Simulation summary

formula	case	theory	remark	result
oxidation of the Si–Ge bond in the SiGe cluster model SiH₂F-GeH₃ by H₂O₂ in aqueous solution	extra explicit H2O: 3, etchant: 1 mol/L, reaction type: multistep oxidation	r2SCAN-D4/SMD//B3LYP-D4	this method missed its lab check	relative Gibbs energy of the pre-reactive complex (25 °C, separated reactants as zero) 21.1 kJ mol⁻¹; Gibbs activation energy ΔG‡ of TS1 measured from the separate reactants (2 H transfers with formation of the Si-O bond, 25 °C) 30.5 kJ mol⁻¹; relative Gibbs energy of the intermediate adduct (25 °C, separated reactants taken as zero) 32.7 kJ mol⁻¹; Gibbs energy of the second transition state relative to the separated reactants (Ge-O forms, Si-Ge breaks, O-O breaks and 2 H transfers, 25 °C) 32.5 kJ/mol; Gibbs free energy of the product complex relative to the separated reactants at 25 °C -431.4 kJ mol⁻¹
Si-Si scission by F⁻(aq) (Si model cluster: SiH(SiH₃)₂-SiH₃)	3 additional explicit water molecules, 1 M etchant, direct pathway without adduct formation	LC-ωPBE-D3(BJ)/SMD//B3LYP-D4	this method missed its lab check	relative Gibbs energy of the pre-reactive complex (25 °C, separated reactants as zero) 34.4 kJ mol⁻¹; Gibbs energy of the first transition state relative to the separated reactants (Si-F forms, Si-O forms and Si-Si breaks, 25 °C) 138.3 kJ/mol; relative free energy of the post-cleavage intermediate carrying a new group on its center (25 °C, sum of isolated reactants set to zero) 130.8 kJ mol⁻¹; ΔG of TS2 vs. separated reactants (H transfer, 25 °C) 131.5 kJ mol⁻¹; Gibbs free energy of the product complex relative to the separated reactants at 25 °C 2.5 kJ mol⁻¹
aqueous cleavage of the Sn-O bond of Sn(OH)3-OGa(OH)2(H2O) (a cluster model of an oxide of In, Ga, Zn or Sn, such as IGZO or ITO) by HF2⁻	3 additional explicit waters, etchant concentration 1 mol/L, via initial coordination of the entering group to the metal	ωB97M-V/SMD//B3LYP-D4	this method missed its lab check; includes the metal's uptake of water; the metal may hold too few waters; forms with a further bridge, which can be much lower, were left out	relative Gibbs energy of the pre-reactive complex (25 °C, separated reactants as zero) -58.0 kJ mol⁻¹; ΔG_TS1 relative to the sum of the isolated reactants (Sn–F bond making, T = 25 °C) -16.7 kJ mol⁻¹; ΔG of the intermediate vs. separated reactants (bond intact, new ligand other than H2O on the metal, 25 °C) -87.0 kJ mol⁻¹; free energy of the second transition state (Sn–O bond breaking) relative to the isolated reactants at 25 °C -43.3 kJ mol⁻¹; Gibbs free energy of the product complex relative to the separated reactants at 25 °C -99.9 kJ mol⁻¹
the aqueous cleavage of the Si-Si bond of SiH2F-SiH3 (a cluster model of silicon) by water	3 further explicit waters, in pure water, associative path	ωB97M-V/SMD//B3LYP-D4	this method missed its lab check	relative Gibbs energy of the pre-reactive complex (25 °C, separated reactants as zero) 15.8 kJ mol⁻¹; ΔG of the first intermediate (adduct) vs. separated reactants at 25 °C 68.3 kJ mol⁻¹; Gibbs free energy of the second intermediate (bond cleaved, new group on the central atom) relative to the separated reactants at 25 °C 79.8 kJ mol⁻¹; G(TS3, 3 H transfers) − ΣG(isolated reactants) at 25 °C 80.7 kJ mol⁻¹; Gibbs free energy of the product complex relative to the separated reactants at 25 °C -94.5 kJ mol⁻¹
Si–C bond-breaking reaction between H2O and the organosilicate low-k model compound SiF₃-CH₃ in the aqueous phase	no further explicit waters, etchant at 1 mol/L, direct path with no adduct	LC-ωPBE-D3(BJ)/SMD//B3LYP-D4	this method missed its lab check	relative Gibbs energy of the pre-reactive complex (25 °C, separated reactants as zero) 14.1 kJ mol⁻¹; Gibbs energy of the transition state relative to the separated reactants (Si-O forms, Si-C breaks and H transfer, 25 °C) 192.5 kJ/mol; Gibbs free energy of the product complex relative to the separated reactants at 25 °C -54.6 kJ mol⁻¹
Ge–H bond cleavage by H2O in the Ge(GeH₃)₂(SiH₃)–H cluster model of SiGe in aqueous solution	3 additional explicit water molecules, pure water, direct pathway without an adduct	PBE0-D3(BJ)/SMD//B3LYP-D4	this method missed its lab check	relative Gibbs energy of the pre-reactive complex (25 °C, separated reactants as zero) 20.8 kJ mol⁻¹; ΔG‡ vs. separated reactants (Ge–O formation, Ge–H cleavage, 4 H transfers, 25 °C) 187.0 kJ mol⁻¹; Gibbs free energy of the product complex relative to the separated reactants at 25 °C 29.5 kJ mol⁻¹
the aqueous cleavage of the Si-O bond of Si-OH at a corner of the cage Si4O6, whose other corners bear H (a cluster model of SiO2) by H3PO4	3 further explicit waters, etchant at 1 mol/L, associative path	ωB97M-V/SMD//B3LYP-D4	this method missed its lab check	relative Gibbs energy of the pre-reactive complex (25 °C, separated reactants as zero) 17.4 kJ mol⁻¹; ΔG of the first intermediate (adduct) vs. separated reactants at 25 °C 38.4 kJ mol⁻¹; ΔG of TS2 vs. separated reactants (H transfer, 25 °C) 45.3 kJ mol⁻¹; free energy of intermediate 2 (an adduct) with respect to the isolated reactants at 25 °C 43.7 kJ mol⁻¹; G(TS3, Si-O breaking) − ΣG(isolated reactants) at 25 °C 52.6 kJ mol⁻¹; Gibbs free energy of the product complex relative to the separated reactants at 25 °C 41.8 kJ mol⁻¹
Si–N bond cleavage by aqueous OH⁻ in the silicon nitride cluster model Si(OH)₃-NHSiF₃	microsolvated by 3 extra waters, 1 mol/L etchant, associative route	ωB97M-V/SMD//B3LYP-D4	this method missed its lab check	relative Gibbs energy of the pre-reactive complex (25 °C, separated reactants as zero) -22.3 kJ mol⁻¹; relative Gibbs energy of TS1 (Si-O bond forming and H transfer, 25 °C, separated reactants taken as zero) 35.3 kJ mol⁻¹; ΔG of the first intermediate (adduct) vs. separated reactants at 25 °C 3.9 kJ mol⁻¹; ΔG of TS2 vs. separated reactants (H transfer, 25 °C) 54.6 kJ mol⁻¹; free energy of intermediate 2 (an adduct) with respect to the isolated reactants at 25 °C 54.5 kJ mol⁻¹; G(TS3, Si-N breaking) − ΣG(isolated reactants) at 25 °C 56.0 kJ mol⁻¹
the aqueous cleavage of the In-O bond of In(OH)2(H2O)-OSn(OH)3 (a cluster model of an oxide of In, Ga, Zn or Sn, such as IGZO or ITO) by oxalic acid	3 further explicit waters, etchant at 1 mol/L, a path on which the metal first binds the new group	ωB97M-V/C-PCM//B3LYP-D4	this method missed its lab check; includes the metal's uptake of water; the metal may hold too few waters; forms with a further bridge, which can be much lower, were left out	relative Gibbs energy of the pre-reactive complex (25 °C, separated reactants as zero) 12.8 kJ mol⁻¹; ΔG_TS1 relative to the sum of the isolated reactants (In–O bond making, T = 25 °C) 53.9 kJ mol⁻¹; ΔG(INT1) at 25 °C relative to separated reactants (scissile bond intact, incoming non-water ligand coordinated to the metal) -45.9 kJ mol⁻¹; ΔG of the second intermediate vs. separated reactants (bond intact, new ligand other than H2O on the metal, 25 °C) -75.9 kJ mol⁻¹; G(TS3, In-O breaking) − ΣG(isolated reactants) at 25 °C -35.0 kJ mol⁻¹; Gibbs free energy of the product complex relative to the separated reactants at 25 °C -35.4 kJ mol⁻¹
the aqueous cleavage of the Si-N bond of Si(OH)3-NHBH2 (a cluster model of SiBN) by H3PO4	3 further explicit waters, etchant at 1 mol/L, direct path with no adduct	LC-ωPBE-D3(BJ)/SMD//B3LYP-D4	this method missed its lab check	relative Gibbs energy of the pre-reactive complex (25 °C, separated reactants as zero) 20.2 kJ mol⁻¹; Gibbs free energy of the transition state (Si–O formation, Si–N cleavage) relative to the separated reactants at 25 °C 102.7 kJ mol⁻¹; Gibbs free energy of the product complex relative to the separated reactants at 25 °C -26.8 kJ mol⁻¹
aqueous cleavage of the Ge-Ge bond of Ge(GeH3)(OH)2-GeH3 (a cluster model of germanium) by HF with HCl	extra explicit H2O: 3, etchant: 1 mol/L, preassociated, mechanism: associative	ωB97M-V/C-PCM//B3LYP-D4	this method missed its lab check	relative Gibbs energy of the pre-reactive complex (25 °C, separated reactants as zero) 13.5 kJ mol⁻¹; Gibbs activation energy ΔG‡ of TS1 measured from the separate reactants (3 H transfers with formation of the Ge-F bond, 25 °C) 12.2 kJ mol⁻¹; ΔG of the first intermediate (adduct) vs. separated reactants at 25 °C -5.6 kJ mol⁻¹; Gibbs free energy change from the separate reactants to transition state 2 (Ge–Ge bond rupture with 2 H transfers) at 25 °C 146.7 kJ mol⁻¹; Gibbs free energy of the second intermediate (bond cleaved, new group on the central atom) relative to the separated reactants at 25 °C 135.9 kJ mol⁻¹; G(TS3, 2 H transfers) − ΣG(isolated reactants) at 25 °C 139.7 kJ mol⁻¹
splitting of the silicon–nitrogen bond of Si(OH)₂-NH in the Si(OH)₂NH(SiH₂NH)₃ ring, a molecular model of silicon nitride, through H₃O⁺-mediated acid hydrolysis in water	microsolvated by 3 extra waters, 1 mol/L etchant, associative route	PBE0-D3(BJ)/SMD//B3LYP-D4	this method missed its lab check	relative Gibbs energy of the pre-reactive complex (25 °C, separated reactants as zero) 14.3 kJ mol⁻¹; ΔG_TS1 relative to the sum of the isolated reactants (Si–O bond making, T = 25 °C) 41.9 kJ mol⁻¹; ΔG of the first intermediate (adduct) vs. separated reactants at 25 °C 38.7 kJ mol⁻¹; free energy of intermediate 2 (an adduct) with respect to the isolated reactants at 25 °C 42.2 kJ mol⁻¹; Gibbs free energy of the product complex relative to the separated reactants at 25 °C -34.0 kJ mol⁻¹
neutral Si–Sn bond hydrolysis in SiH₃–SnH₃ (SiGeSn cluster model) in water	3 additional explicit water molecules, pure water, direct pathway without an adduct	LC-ωPBE-D3(BJ)/SMD//B3LYP-D4	this method missed its lab check	relative Gibbs energy of the pre-reactive complex (25 °C, separated reactants as zero) 20.2 kJ mol⁻¹; G(TS1) − G(separated reactants) at 25 °C (forming Si–O and breaking Si–Sn with H transfer) 92.0 kJ mol⁻¹; relative free energy of the post-cleavage intermediate carrying a new group on its center (25 °C, sum of isolated reactants set to zero) 81.4 kJ mol⁻¹; TS2 free energy vs. free reactants (2 H transfers, 25 °C) 80.5 kJ mol⁻¹; Gibbs free energy of the product complex relative to the separated reactants at 25 °C -29.7 kJ mol⁻¹
aqueous-phase peracetic acid oxidation of the Si-Ge bond in a SiHF₂-GeH₃ cluster representing SiGe	extra explicit H2O: 3, etchant: 1 mol/L, reaction type: multistep oxidation	PBE0-D3(BJ)/SMD//B3LYP-D4	this method missed its lab check	relative Gibbs energy of the pre-reactive complex (25 °C, separated reactants as zero) 27.9 kJ mol⁻¹; relative Gibbs energy of TS1 (Si-O bond forming and H transfer, 25 °C, separated reactants taken as zero) 29.9 kJ mol⁻¹; relative Gibbs energy of the intermediate adduct (25 °C, separated reactants taken as zero) 26.7 kJ mol⁻¹; Gibbs energy at 25 °C of the 2nd TS (forming bond Ge–O, breaking bonds Si–Ge and O–O, one hydrogen transfer) minus that of the separated reactants 40.3 kJ mol⁻¹; Gibbs free energy of the product complex relative to the separated reactants at 25 °C -439.4 kJ mol⁻¹
the aqueous cleavage of the Ga-N bond of [Ga(OH)3-NH2]⁻ (a cluster model of GaN in an alkali) by HF2⁻	3 further explicit waters, etchant at 1 mol/L, a path on which the metal first binds the new group	PBE0-D3(BJ)/SMD//B3LYP-D4	this method missed its lab check; continuum solvation is poor at so high a charge; includes the metal's uptake of water; the metal may hold too few waters	relative Gibbs energy of the pre-reactive complex (25 °C, separated reactants as zero) -34.9 kJ mol⁻¹; ΔG_TS1 relative to the sum of the isolated reactants (Ga–F bond making, T = 25 °C) -17.4 kJ mol⁻¹; ΔG of the intermediate vs. separated reactants (bond intact, new ligand other than H2O on the metal, 25 °C) -41.3 kJ mol⁻¹; free energy of the second transition state (Ga–N bond breaking) relative to the isolated reactants at 25 °C -25.7 kJ mol⁻¹; Gibbs free energy of the product complex relative to the separated reactants at 25 °C -37.2 kJ mol⁻¹
aqueous cleavage of the Hf-O bond of Hf(OH)3-OZr(OH)3 (a cluster model of doped or mixed HfO2) by H2O2 (keeping its O-O bond)	3 additional explicit waters, etchant concentration 1 mol/L, via initial coordination of the entering group to the metal	LC-ωPBE-D3(BJ)/SMD//B3LYP-D4	this method missed its lab check; includes the metal's uptake of water; the metal may hold too few waters; forms with a further bridge, which can be much lower, were left out	relative Gibbs energy of the pre-reactive complex (25 °C, separated reactants as zero) -39.4 kJ mol⁻¹; ΔG_TS1 relative to the sum of the isolated reactants (Hf–O bond making, T = 25 °C) -31.6 kJ mol⁻¹; ΔG(INT1) at 25 °C relative to separated reactants (scissile bond intact, incoming non-water ligand coordinated to the metal) -62.7 kJ mol⁻¹; ΔG of TS2 vs. separated reactants (H transfer, 25 °C) -64.3 kJ mol⁻¹; ΔG of the second intermediate vs. separated reactants (bond intact, new ligand other than H2O on the metal, 25 °C) -65.1 kJ mol⁻¹; G_rel of TS3 (forming Hf···O bond, 2 H transfers, zero at separated reactants, 25 °C) -52.4 kJ mol⁻¹